* IrRh3 intermetallic, (111) film, ca. 11 Å thick, outermost iridium exchanged for platinum: GGA-PBEsol vacuum work function 5.39 eV
* ScVF6 (scandium vanadium fluoride) (Fm-3m, no. 225), neutral missing F atom (Va_{F}), 32-atom supercell, referenced to the pure elements: GGA-PBEsol ΔEf 5.23 eV
* Zr2ZnN (zirconium zinc nitride) (R-3m, no. 166), (11-20) facet, 6.5 Å thick layer: r²SCAN average nearest-neighbor distance 2.309 Å, slab thickness d between the centres of the outermost atoms 4.868 Å, minimum distance between any two atoms 2.079 Å
* Hf2Zr3Se7Te3 (P1, no. 1): r2SCAN+D3(BJ) unit cell dimension a 3.835 Å, lattice parameter b 9.273 Å, cell length c 11.96 Å
* CaTi2Ir3 intermetallic (P4/mmm, no. 123), neutral missing Ca atom (VCa), periodic cell with 54 atoms: HSE density of states within about 0.4 eV of the Fermi energy 0.358 states/eV per atom
* HfTiAsP (P-6m2, no. 187), Hf-site Zr (ZrHf), 1 out of 8: r²SCAN density of states within about 0.4 eV of the Fermi energy 0.340 states/eV per atom
* filled skutterudite PrRu4As12, Ru-site Ir (IrRu), 1 out of 8: r²SCAN density of states within about 0.4 eV of the Fermi energy 0.537 states/eV per atom, spin polarization ratio near the Fermi energy 41.74 %, net magnetic moment of the simulation cell (spin only) 3.804 μ_B, largest local magnetic moment (spin contribution) 2.080 μ_B
* TiCoP (titanium cobalt phosphide) (Pnma, no. 62), (010) facet, 7.0 Å thick layer: MS1 vacuum work function 4.31 eV
* Sr2ZnIn2 intermetallic (C2/m, no. 12), Zn-site Li (LiZn), 1 out of 6: r2SCAN+D3(BJ) density of states within about 0.4 eV of the Fermi energy 0.638 states/eV per atom
* hexagonal WSi2, W-site Sc (ScW), 1 out of 9: HSE (remark: doubtful: it includes the strain energy of another functional's geometry) energy of substitution -0.13 eV
* Zr3Co4Ge2Si2 (Immm, no. 71): r2SCAN+rVV10 density of states within about 0.4 eV of the Fermi energy 0.628 states/eV per atom
* Hf2RuPdBi2 intermetallic (I-42d, no. 122): HSE calculated band gap 0.71 eV